{"formula": "magnesium metaphosphate", "sg": "No. 15", "case": "O interstitial", "xc": "r2SCAN with HSE06 band edges", "number of unpaired electrons per defect of charge +1": 1, "number of unpaired electrons per defect of charge 0": 0.00, "number of unpaired electrons per defect of charge -2": 0.00}
{"formula": "Al7BN8", "sg": "No. 8", "case": "Sn dopant on an Al site, at (0.34, 0.24, 0.17) on the 4b Wyckoff position", "xc": "r2SCAN with HSE06 band edges", "number of unpaired electrons per defect of charge +1": 0.00, "number of unpaired electrons per defect of charge 0": 1, "number of unpaired electrons per defect of charge -1": 0.00}
{"formula": "Li8TaNb7O24", "sg": "R3", "case": "Li on Ta's site", "xc": "r2SCAN with HSE06 band edges", "number of unpaired electrons per defect of charge -2": 0.00, "number of unpaired electrons per defect of charge -4": 0.00}
{"formula": "SrSnV2O8", "sg": "No. 15", "case": "O monovacancy, 8f site, fractional coordinates 0.23, 0.23, 0.21", "xc": "r2SCAN with HSE06 band edges", "number of unpaired electrons per defect of charge +2": 0.00, "number of unpaired electrons per defect of charge +1": 1, "number of unpaired electrons per defect of charge 0": 0.00, "number of unpaired electrons per defect of charge -1": 1}
{"formula": "Ag2GaBO4", "sg": "No. 82", "case": "Ga monovacancy", "xc": "r2SCAN with HSE06 band edges", "number of unpaired electrons per defect of charge +1": 0.00, "number of unpaired electrons per defect of charge 0": 1, "number of unpaired electrons per defect of charge -1": 0.00, "number of unpaired electrons per defect of charge -2": 1}
{"formula": "NaYRuH6", "sg": "No. 216", "case": "Y on the Ru site", "xc": "r2SCAN with HSE06 band edges", "remark": "further charges may be stable", "number of unpaired electrons per defect of charge +1": 0.00, "number of unpaired electrons per defect of charge 0": 1}
{"formula": "chalcopyrite cadmium silicon arsenide", "case": "As monovacancy", "xc": "r2SCAN with HSE06 band edges", "number of unpaired electrons per defect of charge +1": 0.00, "number of unpaired electrons per defect of charge 0": 1, "number of unpaired electrons per defect of charge -1": 0.00}
{"formula": "HgCdO2", "sg": "R-3m", "case": "Hg vacancy", "xc": "r2SCAN with HSE06 band edges", "remark": "further charges may be stable", "number of unpaired electrons per defect of charge +2": 2, "number of unpaired electrons per defect of charge +1": 1, "number of unpaired electrons per defect of charge -2": 0.00}